Calculated properties

compound; space group; case; functional; remark; result
Al1 Cu1 Ru2; P4/mmm; -; DFT (LDA); -; "density of states within about 0.2 eV of the Fermi energy 0.828 states/eV per atom; mean Fermi speed 3.888 10⁵ m/s"
Ir1 La2 Ni1 Ru2; C2/m; -; optB88-vdW; -; density of states within about 0.2 eV of the Fermi energy 0.867 states/eV per atom
ordered ScTe0.5S0.5; R-3m; -; DFT-HSE06; -; "density of states within about 0.2 eV of the Fermi energy 0.301 states/eV per atom; mean Fermi speed 3.376 10⁵ m/s"
Co2 Fe2 Pd3; R3m; +2.4% biaxial strain parallel to (0001); DFT-r2SCAN; -; "density of states within about 0.2 eV of the Fermi energy 0.572 states/eV per atom; spin polarization ratio near the Fermi energy -49.84 %; largest atomic spin magnetic moment 3.208 Bohr magnetons; strain energy 13.70 meV/atom; average in-plane normal stress (+ tensile, − compressive) 6.659 GPa"
Ni2 Si2 Zr1; I4/mmm; +2% biaxial strain parallel to (001); DFT-HSE06; -; "density of states within about 0.2 eV of the Fermi energy 0.343 states/eV per atom; strain energy 6.932 meV/atom; average in-plane normal stress (+ tensile, − compressive) 3.996 GPa"
CoTe; I4/m; -; DFT-PBEsol; -; density of states within about 0.2 eV of the Fermi energy 0.822 states/eV per atom
Fe5Sn; P-3m1; -1.5% biaxial strain in the (0001) plane; DFT-r2SCAN; -; "density of states within about 0.2 eV of the Fermi energy 0.548 states/eV per atom; spin polarization ratio near the Fermi energy -36.79 %; largest atomic spin magnetic moment 2.836 Bohr magnetons; strain energy 7.328 meV/atom; average in-plane normal stress (+ tensile, − compressive) -5.547 GPa"
Mo1 S1 Se5 Sn2; P3m1; -; BEEF-vdW; -; density of states within about 0.2 eV of the Fermi energy 0.291 states/eV per atom
Ni1 Pd1 Sb2 Yb2; P-4m2; with the lattice vectors of Yb2PdPtSb2; DFT-PBEsol; doubtful: the average over energy may be far from the value at the Fermi level itself, and can even change the other way; density of states within about 0.2 eV of the Fermi energy 4.803 states/eV per atom
Rh8Co; I4/mmm; -; TM; doubtful: the run may have ended in a false, metastable or unconverged electronic or spin state; density of states within about 0.2 eV of the Fermi energy 1.381 states/eV per atom
V6CrGe; Pm-3; at 3 GPa; DFT-r2SCAN; -; density of states within about 0.2 eV of the Fermi energy 0.766 states/eV per atom
ZnMnPd6; P4/mmm; -; optPBE-vdW; -; "density of states within about 0.2 eV of the Fermi energy 1.047 states/eV per atom; spin polarization ratio near the Fermi energy -6.31 %; largest atomic spin magnetic moment 3.835 Bohr magnetons"
Y2RePt3Si4; P-4m2; +3% biaxial strain in the (001) plane; DFT-PBEsol; -; "density of states within about 0.2 eV of the Fermi energy 0.386 states/eV per atom; strain energy 23.24 meV/atom; average in-plane normal stress (+ tensile, − compressive) 7.255 GPa"
YCuSi; P4/nmm; -; BEEF-vdW; -; density of states within about 0.2 eV of the Fermi energy 0.353 states/eV per atom
Cu3 Se2; R32; -; HSEsol; -; "density of states within about 0.2 eV of the Fermi energy 0.517 states/eV per atom; shear modulus (VRH average) 25.98 GPa; E_VRH 70.35 GPa; single-crystal elastic constant C11 119.9 GPa; single-crystal elastic constant C12 60.34 GPa; single-crystal elastic constant C13 64.38 GPa"
Ag1 In2 Pt3; P4/mmm; -; DFT-r2SCAN; -; "density of states within about 0.2 eV of the Fermi energy 0.385 states/eV per atom; shear modulus (VRH average) 20.51 GPa; E_VRH 59.03 GPa; single-crystal elastic constant C11 165.4 GPa; single-crystal elastic constant C12 163.2 GPa; single-crystal elastic constant C13 152.8 GPa"
Nb3 V5; P4/mmm; with the lattice vectors of V5Mo3; DFT (LDA); -; density of states within about 0.2 eV of the Fermi energy 1.534 states/eV per atom
CaPdSnGe; R3m; -; AM05; -; "density of states within about 0.2 eV of the Fermi energy 0.422 states/eV per atom; mean Fermi speed 5.468 10⁵ m/s"
Bi1 Sc4 Se3; Pmmm; +2.4% [010] uniaxial strain; PBEsol+SOC; -; density of states within about 0.2 eV of the Fermi energy 0.598 states/eV per atom
Co1 Ga5 U1; P4/mmm; +3% [001] uniaxial strain; WC; -; density of states within about 0.2 eV of the Fermi energy 0.764 states/eV per atom
Al3 Co1 Ni2 Ru2; R3m; +2% [1-100] uniaxial strain; DFT-HSE06; doubtful: the cells may be in different spin or electronic states, so their differences needn't come from the stated change; "density of states within about 0.2 eV of the Fermi energy 0.246 states/eV per atom; spin polarization ratio near the Fermi energy -2.67 %; largest atomic spin magnetic moment 2.354 Bohr magnetons"
Ir1 Ta1; Pnma; with the lattice vectors of TaCo; DFT-r2SCAN; -; density of states within about 0.2 eV of the Fermi energy 0.425 states/eV per atom
Al4Co5; I4/mmm; on the lattice of Fe4Co5; HSE12s; -; "density of states within about 0.2 eV of the Fermi energy 0.226 states/eV per atom; largest atomic spin magnetic moment 1.921 Bohr magnetons"
Ni1 Pd2 Si4 Zr1; Pm; +2.25% biaxial strain parallel to (100); MS-B86bl; -; density of states within about 0.2 eV of the Fermi energy 0.388 states/eV per atom